With rSCAN, we obtain for the BeGeAs$_2$(11$\bar{2}$0) surface (space group P3m1, #156) (9.5-Å-thick slab) an EA of 4.75 eV. Calculations on a phosphorus-for-sulfur substitution in a sheet of MoSTe (with 8.33% phosphorus) with revPBE (remark: doubtful) yield an EA of 4.10 eV. Calculations on the (110) surface of KI (space group Pm-3m) (15.4 Å film) with r2SCAN meta-GGA yield an EA of 1.53 eV. When KI (Fm-3m) is measured, the electron affinity is 1.2 eV. Calculations on the In$_2$GaP$_2$As(010) surface (space group Imm2, #44) (4.2-Å-thick slab) with PBE+D3(BJ) yield an EA of 3.89 eV. Calculations on the Al$_2$AsN(010) surface (space group Cm, #8) (8.9-Å-thick slab) with DFT-LDA yield an EA of 4.05 eV. Calculations on a nanosheet of GeS$_2$ (space group P4$_2$/nmc, #137) (4-layer stack) with HSE06@PBE yield an EA of 4.13 eV. Calculations on the (100) surface of GeSi2 (space group C2/m) (11.8 Å film, hydrogen-capped) with GGA-PBE yield an EA of 3.59 eV. Calculations on a (11$\bar{2}$0)-oriented film of InAl$_2$N$_3$ (~10 Å thick, indexed on the ordered crystal's axes, outermost In replaced by Y) with GGA-PBE yield an EA of 2.55 eV. With GGA-PBEsol, we obtain for the laurionite-type HPbOBr(100) surface (10.9-Å-thick slab) an EA of 3.81 eV. Calculations on a nanosheet of CdSnS$_2$ (space group R3m, #160) (2-layer stack) with PBEsol+D3(BJ) (remark: doubtful) yield an EA of 5.60 eV. Calculations on the LiC(010) surface (space group Immm, #71) (21.7-Å-thick slab) with GGA-PBEsol yield an EA of 3.66 eV. With rev-vdW-DF2, we obtain for a nanosheet of W$_2$S$_3$Se (space group Cm, #8) (thickness 1 layer) an EA of 3.67 eV. With GGA-PBE, we obtain for the LuSc$_2$N$_3$(010) surface (space group Immm, #71) (6.9-Å-thick slab) an EA of 3.22 eV. Calculations on the alpha-PbO2-type SnO$_2$(001) surface (10.5-Å-thick slab) with GGA-PBEsol yield an EA of 6.67 eV. When SnO2 (P42/mnm) is measured, the electron affinity is 4.8 eV. With GGA-PBE, we obtain for the (100) surface of HfSnO4 (space group Cmmm) (10.3 Å film) an EA of 6.22 eV. Calculations on the SnSiO$_4$(010) surface (space group Cmmm, #65) (13.0-Å-thick slab) with HSE06@PBE yield an EA of 5.54 eV. With GGA-PBE, we obtain for the PbSnSTe(11$\bar{2}$0) surface (space group R3m, #160) (4.4-Å-thick slab) an EA of 3.43 eV. With HSE06@PBE, we obtain for the CdZn$_2$S$_3$(100) surface (space group I$\bar{4}$m2, #119) (7.9-Å-thick slab) an EA of 3.74 eV. With WC, we obtain for the 2H-SiC(10$\bar{1}$0) surface (H-passivated thin film, t = 8.0 Å) an EA of 2.09 eV. Calculations on a (10-10) film of KSnAs (about 7 Å thick, with P for the outermost As) with r2SCAN meta-GGA yield an EA of 2.62 eV. With GGA-PBE, we obtain for the HfSiC$_2$(11$\bar{2}$0) surface (space group P3m1, #156) (6.6-Å-thick slab) an EA of 2.83 eV. With r2SCAN meta-GGA, we obtain for a nanosheet of Hf$_4$S$_4$TeSe$_3$ (remark: doubtful) an EA of 4.90 eV. Calculations on a nanosheet of SnPtSSe$_3$ (space group C2/m, #12) (thickness 1 layer) with HSE06@PBE (remark: doubtful) yield an EA of 4.40 eV. With PBE0@PBE, we obtain for the (010) surface of MgZn3O4 (space group Cm) (4.9 Å film) an EA of 3.28 eV. Calculations on the (11-20) surface of Na2Li2TeSe (space group R3m) (7.1 Å film) with GGA-PBE yield an EA of 2.06 eV. Calculations on a nanosheet of SnPbSSe with HSE06 hybrid DFT (remark: doubtful) yield an EA of 2.81 eV. Calculations on a nanosheet of WSSe (space group R3m, #160) (3-layer stack) with PBE+rVV10L (remark: doubtful) yield an EA of 3.33 eV. With PBE0@PBE, we obtain for a neutral cadmium vacancy in a sheet of CdBiO$_2$Cl (periodic cell with 20 atoms) an EA of 5.41 eV. With GGA-PBEsol, we obtain for the (11-20) surface of AgBiAsI (space group R3m) (12.5 Å film) (remark: doubtful: the cells may differ in a second way, such as a distortion that only some of them made, so their differences needn't come from the stated change) an EA of 4.16 eV. Calculations on a sheet of Ga2TeSe (space group P3m1) (3 layers) with DFT-LDA (remark: doubtful) yield an EA of 4.24 eV. Calculations on the GeSiO$_4$(010) surface (space group P2$_1$/c, #14) (6.6-Å-thick slab) with GGA-PBEsol yield an EA of 5.67 eV. With r2SCAN meta-GGA, we obtain for the LuGaO$_3$(001) surface (space group C2/m, #12) (11.9-Å-thick slab) an EA of 4.41 eV.